pristine Ru(0001), HfCl4 adsorbed on a full inhibitor layer of 1,2-ethanedithiol (bound by ethanedithiol → C2H5S2* + ½ H2; 3.2 per nm²), less one molecule per cell,, 1.57 nm² cell by transition-state theory on rev-vdW-DF2//r²SCAN+rVV10 (remark: not checked against measurements; with estimated vibrations) => kB T² d ln k_des/dT for molecular desorption at 250 °C 2.42 eV, log10 of the rate constant for non-dissociative desorption in s⁻¹ at 150 °C -11.2, log10 of the rate constant for non-dissociative desorption in s⁻¹ at 250 °C -5.7, log10 of the rate constant for non-dissociative desorption in s⁻¹ at 350 °C -2.0
methylated amorphous SiO2 (a model of SiOCH), with 2.8 Si-CH3 and 1.4 OH per nm², carrying the product of O-H* + Ru(dmpd)2 → O-Ru(dmpd)* + Hdmpd, H2 adsorbed, 1.45 nm² cell by transition-state theory on ωB97M-V//r²SCAN+rVV10 (remark: not checked against measurements; one patch of a glass that a learned potential made; the precursor's own reaction is doubtful; the slab may have a lower form) => kB T² d ln k_des/dT for molecular desorption at 250 °C 0.48 eV, log10 of the rate constant for non-dissociative desorption in s⁻¹ at 150 °C 9.6, log10 of the rate constant for non-dissociative desorption in s⁻¹ at 250 °C 10.7, log10 of the rate constant for non-dissociative desorption in s⁻¹ at 350 °C 11.4, log10 of the rate constant for non-dissociative desorption in s⁻¹ at 450 °C 12.0
pristine W(110), tricarbonyl(trimethylenemethane)ruthenium adsorbed on a full inhibitor layer of aniline (bound by aniline → C6H6N* + ½ H2; 2.7 per nm²), 1.48 nm² cell by transition-state theory on optB88-vdW//r²SCAN+rVV10 (remark: not checked against measurements; with estimated vibrations) => kB T² d ln k_des/dT for molecular desorption at 250 °C 0.70 eV, log10 of the rate constant for non-dissociative desorption in s⁻¹ at 150 °C 9.2, log10 of the rate constant for non-dissociative desorption in s⁻¹ at 250 °C 10.8, log10 of the rate constant for non-dissociative desorption in s⁻¹ at 350 °C 11.9
clean (100)-oriented TiN surface, tricarbonyl(trimethylenemethane)ruthenium adsorbed on a full inhibitor layer of diethyl disulfide (bound by Et2S2 → 2 C2H5S*; 2.8 per nm²), less one molecule per cell,, 1.78 nm² cell by transition-state theory on optB88-vdW//r²SCAN+rVV10 (remark: not checked against measurements; with estimated vibrations) => kB T² d ln k_des/dT for molecular desorption at 250 °C 0.88 eV, log10 of the rate constant for non-dissociative desorption in s⁻¹ at 150 °C 6.9, log10 of the rate constant for non-dissociative desorption in s⁻¹ at 250 °C 9.0, log10 of the rate constant for non-dissociative desorption in s⁻¹ at 350 °C 10.3
a-HfO2 with a surface OH coverage of 6.7 per nm², tetraisopropoxohafnium adsorbed, 2.39 nm² cell by transition-state theory on ωB97M-V//r²SCAN+rVV10 (remark: not checked against measurements; one patch of a glass that a learned potential made) => kB T² d ln k_des/dT for molecular desorption at 250 °C 3.54 eV, log10 of the rate constant for non-dissociative desorption in s⁻¹ at 150 °C -18.7, log10 of the rate constant for non-dissociative desorption in s⁻¹ at 250 °C -10.6, log10 of the rate constant for non-dissociative desorption in s⁻¹ at 350 °C -5.2, log10 of the rate constant for non-dissociative desorption in s⁻¹ at 450 °C -1.2